Compound, Case, Functional, Remark, Result
self-trapped hole center in the peroxide configuration (q = +2) in amorphous In-Ga-Zn oxide (2:1:3 cation ratio), "on atoms at most a few Å from an O site at the VB maximum, starting bond distances to Zn/In/In = 1.93/2.04/2.07 Å", HSE06, "a learned potential made the glass; not checked against measurements, and a related check on crystals missed; a single hole may be bound too weakly; one site in one model", effective correlation energy U -0.26 eV
interstitial hydrogen close to the interface of SiO2 with the (001) face of silicon (model 2), "depth 7.3 Å in Si (interface 1), bonded to 2 Si in charge state +1 and to 1 Si in charge state -1", TASK, one site in one model; its depth differs with its charge; the same calculation in HSE06 missed its lab check, effective correlation energy U (charge 0) -0.15 eV